When dissociation of adsorbed SiH2I2 into SiH2I* and I* on Si-terminated t-MoSi2(112) (tetragonal) is calculated with harmonic transition-state theory on RPBE//rev-vdW-DF2 (remark: the reactant is unbound in this method, so this means little), the log10 of the forward rate constant in s⁻¹ (200 °C) is 10.5, the log10 of the forward rate constant in s⁻¹ (300 °C) is 10.8 and the log10 of the forward rate constant in s⁻¹ (400 °C) is 11.0. We ran harmonic transition-state theory on RPBE//rev-vdW-DF2 on CH3CN* dissociation to CH3C* + N* at the (111) surface of iridium and found that its log10 of the forward rate constant in s⁻¹ (200 °C) is 3.7, its log10 of the forward rate constant in s⁻¹ (300 °C) is 5.4, its log10 of the forward rate constant in s⁻¹ (400 °C) is 6.6, its log10 of the backward rate constant in s⁻¹ (300 °C, per site at unit coverages) is -1.9 and its log10 of the reaction probability per collision from the gas (300 °C) is -8.7. When Al(CH3)F2* dissociation to Al(CH3)F* + F* at the (321) surface of molybdenum is calculated with harmonic transition-state theory on r²SCAN+rVV10//rev-vdW-DF2 (remark: the same calculation in rev-vdW-DF2 missed its lab check on barriers), the log10 of the forward rate constant in s⁻¹ (200 °C) is 9.7, the log10 of the forward rate constant in s⁻¹ (300 °C) is 10.3, the log10 of the forward rate constant in s⁻¹ (400 °C) is 10.7, the log10 of the backward rate constant in s⁻¹ (300 °C, per site at unit coverages) is 7.4 and the log10 of the reaction probability per collision from the gas (300 °C) is 0.0. We ran harmonic transition-state theory on optB88-vdW//rev-vdW-DF2 on the reaction Ru(cymene)* + O* → Ru* + cyclo[C(CH(CH3)2)CHCHC(CH3)(O)CHCH]* on Ru(10-15) (cymene: p-cymene) (remark: the same calculation in rev-vdW-DF2 missed its lab check on barriers; only an estimate, as no saddle converged) and found that its log10 of the forward rate constant in s⁻¹ (200 °C, per site at unit coverages) is -18.5, its log10 of the forward rate constant in s⁻¹ (300 °C, per site at unit coverages) is -13.1, its log10 of the forward rate constant in s⁻¹ (400 °C, per site at unit coverages) is -9.3 and its log10 of the backward rate constant in s⁻¹ (300 °C, per site at unit coverages) is 0.8. When the reaction Ti(N(CH3)2)2(NH2)Cl2* → Ti(N(CH3)2)2Cl2* + NH2* on N/Ti-terminated TiN(100) is calculated with harmonic transition-state theory on RPBE//rev-vdW-DF2, the log10 of the forward rate constant in s⁻¹ (200 °C) is 1.6, the log10 of the forward rate constant in s⁻¹ (300 °C) is 3.6, the log10 of the forward rate constant in s⁻¹ (400 °C) is 5.0 and the log10 of the backward rate constant in s⁻¹ (300 °C, per site at unit coverages) is 5.6. We ran harmonic transition-state theory on rev-vdW-DF2 on CH3COH* dissociation to CH2COH* + H* at the (111) surface of rhodium (remark: this method missed its lab check on barriers) and found that its log10 of the forward rate constant in s⁻¹ (200 °C) is 8.0, its log10 of the forward rate constant in s⁻¹ (300 °C) is 8.7, its log10 of the forward rate constant in s⁻¹ (400 °C) is 9.2 and its log10 of the backward rate constant in s⁻¹ (300 °C, per site at unit coverages) is 7.7. When dissociation of adsorbed cyclo[CH(SiCl2)CHCHCHCH] into cyclo[CH(SiCl)CHCHCHCH]* and Cl* on Co/Si-terminated CoSi2(110) is calculated with harmonic transition-state theory on optB88-vdW//rev-vdW-DF2 (remark: the same calculation in rev-vdW-DF2 missed its lab check on barriers), the log10 of the forward rate constant in s⁻¹ (200 °C) is 10.5, the log10 of the forward rate constant in s⁻¹ (300 °C) is 11.0, the log10 of the forward rate constant in s⁻¹ (400 °C) is 11.4 and the log10 of the backward rate constant in s⁻¹ (300 °C, per site at unit coverages) is 13.1. We ran harmonic transition-state theory on r²SCAN+rVV10//rev-vdW-DF2 on Mo(HBr)NBr* dissociation to MoNBr* + HBr* on β-Mo2N(001) (Mo/N termination) (remark: the same calculation in rev-vdW-DF2 missed its lab check on barriers) and found that its log10 of the forward rate constant in s⁻¹ (200 °C) is 10.1, its log10 of the forward rate constant in s⁻¹ (300 °C) is 10.5, its log10 of the forward rate constant in s⁻¹ (400 °C) is 10.8 and its log10 of the backward rate constant in s⁻¹ (300 °C, per site at unit coverages) is 8.7. We ran harmonic transition-state theory on optB88-vdW//rev-vdW-DF2 on the surface step SiClN(CH3)2(ads) → SiN(CH3)2(ads) + Cl(ads) on CsCl-structured RuSi(110) with mixed Ru/Si termination (remark: the same calculation in rev-vdW-DF2 missed its lab check on barriers) and found that its log10 of the forward rate constant in s⁻¹ (200 °C) is 5.5, its log10 of the forward rate constant in s⁻¹ (300 °C) is 7.1, its log10 of the forward rate constant in s⁻¹ (400 °C) is 8.2 and its log10 of the backward rate constant in s⁻¹ (300 °C, per site at unit coverages) is 11.0. We ran harmonic transition-state theory on optB88-vdW//rev-vdW-DF2 on *CH3NCH → *CH2NCH + *H on NiSi2(111) (Si-terminated) (remark: the same calculation in rev-vdW-DF2 missed its lab check on barriers) and found that its log10 of the forward rate constant in s⁻¹ (200 °C) is 2.1, its log10 of the forward rate constant in s⁻¹ (300 °C) is 3.8 and its log10 of the forward rate constant in s⁻¹ (400 °C) is 5.1. We ran harmonic transition-state theory on rev-vdW-DF2 on Ni(tmeda)Cl2* + AlH(CH3)2* → Ni(tmeda)Cl* + AlH(CH3)2Cl* on the Al/Ni-terminated NiAl(110) surface (tmeda: tetramethylethylenediamine) (remark: this method missed its lab check on barriers; only an estimate, as no saddle converged; further bonds break past the saddle) and found that its log10 of the forward rate constant in s⁻¹ (200 °C, per site at unit coverages) is 7.8, its log10 of the forward rate constant in s⁻¹ (300 °C, per site at unit coverages) is 8.4, its log10 of the forward rate constant in s⁻¹ (400 °C, per site at unit coverages) is 8.9 and its log10 of the backward rate constant in s⁻¹ (300 °C, per site at unit coverages) is 4.2. When the reaction NH3* + Cl* → NH2* + HCl* on Si-terminated C49-TiSi2(021) (axes a < c < b) is calculated with harmonic transition-state theory on r²SCAN+rVV10//rev-vdW-DF2 (remark: the same calculation in rev-vdW-DF2 missed its lab check on barriers), the log10 of the forward rate constant in s⁻¹ (200 °C, per site at unit coverages) is 2.9, the log10 of the forward rate constant in s⁻¹ (300 °C, per site at unit coverages) is 4.7, the log10 of the forward rate constant in s⁻¹ (400 °C, per site at unit coverages) is 6.0 and the log10 of the backward rate constant in s⁻¹ (300 °C, per site at unit coverages) is 8.2. We ran harmonic transition-state theory on optB88-vdW//rev-vdW-DF2 on Si2Cl6* → SiCl2SiCl3* + Cl* on Ni/Si-terminated NiSi(111) (remark: the same calculation in rev-vdW-DF2 missed its lab check on barriers) and found that its log10 of the forward rate constant in s⁻¹ (200 °C) is 7.7, its log10 of the forward rate constant in s⁻¹ (300 °C) is 8.5, its log10 of the forward rate constant in s⁻¹ (400 °C) is 9.1, its log10 of the backward rate constant in s⁻¹ (300 °C, per site at unit coverages) is -5.5 and its log10 of the reaction probability per collision from the gas (300 °C) is -2.7. When the surface reaction Al(N(CH3)2)Cl(ads) → AlCl(ads) + N(CH3)2(ads) on Al-terminated γ-TiAl(110) is calculated with harmonic transition-state theory on r²SCAN+rVV10//rev-vdW-DF2 (remark: the same calculation in rev-vdW-DF2 missed its lab check on barriers; the slab's lower magnetic state isn't used), the log10 of the forward rate constant in s⁻¹ (200 °C) is 2.9, the log10 of the forward rate constant in s⁻¹ (300 °C) is 4.8, the log10 of the forward rate constant in s⁻¹ (400 °C) is 6.1 and the log10 of the backward rate constant in s⁻¹ (300 °C, per site at unit coverages) is 8.5. When the splitting of surface-bound SiI3OC(CH3)(CHC(CH3)(O)) into surface-bound acac and SiI3 fragments on the RhSi(011) slab terminated by silicon (structure type MnP, cell edges b < a < c) (acac: acetylacetonate) is calculated with harmonic transition-state theory on RPBE//rev-vdW-DF2 (remark: a lower, chelated state may have been missed; only an estimate, as no saddle converged; a reactant or product has no intact minimum; further bonds break past the saddle), the log10 of the forward rate constant in s⁻¹ (200 °C) is 7.8, the log10 of the forward rate constant in s⁻¹ (300 °C) is 8.6 and the log10 of the forward rate constant in s⁻¹ (400 °C) is 9.2. We ran harmonic transition-state theory on RPBE//rev-vdW-DF2 on acac_ad + NH3_ad → Hacac_ad + NH2_ad on the (111) surface of Cu (Hacac: acetylacetone (enol), acac: acetylacetonate) (remark: a lower minimum lies just before the saddle) and found that its log10 of the forward rate constant in s⁻¹ (200 °C, per site at unit coverages) is 5.4, its log10 of the forward rate constant in s⁻¹ (300 °C, per site at unit coverages) is 6.5 and its log10 of the forward rate constant in s⁻¹ (400 °C, per site at unit coverages) is 7.3. We ran harmonic transition-state theory on RPBE//rev-vdW-DF2 on CH3NCH2* → CH2NCH2* + H* on Al/Co-terminated CoAl(110) and found that its log10 of the forward rate constant in s⁻¹ (200 °C) is 5.0, its log10 of the forward rate constant in s⁻¹ (300 °C) is 6.4, its log10 of the forward rate constant in s⁻¹ (400 °C) is 7.5, its log10 of the backward rate constant in s⁻¹ (300 °C, per site at unit coverages) is 5.8 and its log10 of the reaction probability per collision from the gas (300 °C) is -3.6. We ran harmonic transition-state theory on optB88-vdW//rev-vdW-DF2 on the formation of CCCC* and adsorbed atomic carbon from CCCCC* on silicon-terminated PtSi(011) in the b < a < c cell setting (remark: the same calculation in rev-vdW-DF2 missed its lab check on barriers; a much lower path may exist) and found that its log10 of the forward rate constant in s⁻¹ (200 °C) is -11.0, its log10 of the forward rate constant in s⁻¹ (300 °C) is -6.8, its log10 of the forward rate constant in s⁻¹ (400 °C) is -3.9 and its log10 of the backward rate constant in s⁻¹ (300 °C, per site at unit coverages) is 1.3. When the reaction Ta(N(CH3)2)(NH3)* → Ta(N(CH3)2)(NH2)* + H* on N-terminated ε-TaN(10-11) is calculated with harmonic transition-state theory on rev-vdW-DF2 (remark: this method missed its lab check on barriers), the log10 of the forward rate constant in s⁻¹ (200 °C) is 6.3, the log10 of the forward rate constant in s⁻¹ (300 °C) is 7.4, the log10 of the forward rate constant in s⁻¹ (400 °C) is 8.1 and the log10 of the backward rate constant in s⁻¹ (300 °C, per site at unit coverages) is -5.1. We ran harmonic transition-state theory on RPBE//rev-vdW-DF2 on SiHCl* → SiCl* + H* on Si/Ti-terminated Ti5Si3(0001) (remark: the program warned about an electronic state; its magnetic state may differ from rev-vdW-DF2's; the barrier may be too low, as DFT didn't follow the whole path) and found that its log10 of the forward rate constant in s⁻¹ (200 °C) is 4.7, its log10 of the forward rate constant in s⁻¹ (300 °C) is 6.2 and its log10 of the forward rate constant in s⁻¹ (400 °C) is 7.2. When splitting of chemisorbed CH3CH2C into adsorbed CH3CHC and a hydrogen adatom on Al-terminated θ-CuAl2(001) is calculated with harmonic transition-state theory on RPBE//rev-vdW-DF2 (remark: the surface itself rearranges), the log10 of the forward rate constant in s⁻¹ (200 °C) is 1.2, the log10 of the forward rate constant in s⁻¹ (300 °C) is 3.3, the log10 of the forward rate constant in s⁻¹ (400 °C) is 4.8 and the log10 of the backward rate constant in s⁻¹ (300 °C, per site at unit coverages) is 7.9. We ran harmonic transition-state theory on rev-vdW-DF2 on Al(CH3) + H → Al + CH4 (all species adsorbed on Al-terminated Al3Ti(110)) (remark: this method missed its lab check on barriers; a lower path, on which other bonds change too, may exist) and found that its log10 of the forward rate constant in s⁻¹ (200 °C, per site at unit coverages) is -6.5, its log10 of the forward rate constant in s⁻¹ (300 °C, per site at unit coverages) is -3.1, its log10 of the forward rate constant in s⁻¹ (400 °C, per site at unit coverages) is -0.8 and its log10 of the backward rate constant in s⁻¹ (300 °C, per site at unit coverages) is -3.7. When CH3C(CH2)N* dissociation to CH3C(CH)N* + H* at the (0001) surface of cobalt is calculated with harmonic transition-state theory on optB88-vdW//rev-vdW-DF2 (remark: the same calculation in rev-vdW-DF2 missed its lab check on barriers), the log10 of the forward rate constant in s⁻¹ (200 °C) is 8.9, the log10 of the forward rate constant in s⁻¹ (300 °C) is 9.7, the log10 of the forward rate constant in s⁻¹ (400 °C) is 10.3 and the log10 of the backward rate constant in s⁻¹ (300 °C, per site at unit coverages) is 8.9. We ran harmonic transition-state theory on RPBE//rev-vdW-DF2 on CH3CCHC(CH3)O* → CH3CCHCCH3* + O* on Al/Rh-terminated RhAl(110) and found that its log10 of the forward rate constant in s⁻¹ (200 °C) is 5.6, its log10 of the forward rate constant in s⁻¹ (300 °C) is 6.8, its log10 of the forward rate constant in s⁻¹ (400 °C) is 7.7 and its log10 of the backward rate constant in s⁻¹ (300 °C, per site at unit coverages) is 3.5. We ran harmonic transition-state theory on RPBE//rev-vdW-DF2 on the reaction TaH3Cp2* → TaH3(Cp)* + (Cp)* on Si-terminated TaSi2(10-12) (remark: it probably has a faster way to split; DFT didn't follow the whole path) and found that its log10 of the forward rate constant in s⁻¹ (200 °C) is 3.2, its log10 of the forward rate constant in s⁻¹ (300 °C) is 4.9, its log10 of the forward rate constant in s⁻¹ (400 °C) is 6.1 and its log10 of the reaction probability per collision from the gas (300 °C) is -12.9. We ran harmonic transition-state theory on optB88-vdW//rev-vdW-DF2 on dissociation of adsorbed SiH2CH3 into SiHCH3* and H* on Si-terminated t-WSi2(112) (tetragonal) (remark: the same calculation in rev-vdW-DF2 missed its lab check on barriers; the saddle has no imaginary mode on a rigid slab) and found that its log10 of the forward rate constant in s⁻¹ (200 °C) is 8.1, its log10 of the forward rate constant in s⁻¹ (300 °C) is 8.7, its log10 of the forward rate constant in s⁻¹ (400 °C) is 9.1 and its log10 of the backward rate constant in s⁻¹ (300 °C, per site at unit coverages) is 6.6. We ran harmonic transition-state theory on optB88-vdW//rev-vdW-DF2 on the reaction MoH2Cp2* → MoH2(cyclo[CCHCHCHCH])(Cp)* + H* on Si-terminated Mo5Si3(110) (remark: the same calculation in rev-vdW-DF2 missed its lab check on barriers; the saddle has no imaginary mode on a rigid slab) and found that its log10 of the forward rate constant in s⁻¹ (200 °C) is 4.3, its log10 of the forward rate constant in s⁻¹ (300 °C) is 5.8, its log10 of the forward rate constant in s⁻¹ (400 °C) is 6.8, its log10 of the backward rate constant in s⁻¹ (300 °C, per site at unit coverages) is -1.8 and its log10 of the reaction probability per collision from the gas (300 °C) is 0.0. When the reaction Ir(C2H4)2(Cp)* → Ir(C2H4)(Cp)* + C2H4* on Al/Ir-terminated IrAl(110) is calculated with harmonic transition-state theory on rev-vdW-DF2 (remark: this method missed its lab check on barriers; only an estimate, as no saddle converged), the log10 of the forward rate constant in s⁻¹ (200 °C) is -6.1, the log10 of the forward rate constant in s⁻¹ (300 °C) is -2.5, the log10 of the forward rate constant in s⁻¹ (400 °C) is 0.0, the log10 of the backward rate constant in s⁻¹ (300 °C, per site at unit coverages) is -21.8 and the log10 of the reaction probability per collision from the gas (300 °C) is -14.7. We ran harmonic transition-state theory on RPBE//rev-vdW-DF2 on the reaction CH2CHCH* → C2H2* + CH2* on Ni-terminated δ-Ni2Si(100) (axes b < a < c) (remark: the surface itself rearranges) and found that its log10 of the forward rate constant in s⁻¹ (200 °C) is -0.6, its log10 of the forward rate constant in s⁻¹ (300 °C) is 1.7, its log10 of the forward rate constant in s⁻¹ (400 °C) is 3.3 and its log10 of the backward rate constant in s⁻¹ (300 °C, per site at unit coverages) is 6.7. We ran harmonic transition-state theory on RPBE//rev-vdW-DF2 on the reaction HCOOH* + F* → HCOO* + HF* on the W(110) surface and found that its log10 of the forward rate constant in s⁻¹ (200 °C, per site at unit coverages) is 9.7, its log10 of the forward rate constant in s⁻¹ (300 °C, per site at unit coverages) is 10.2 and its log10 of the forward rate constant in s⁻¹ (400 °C, per site at unit coverages) is 10.5.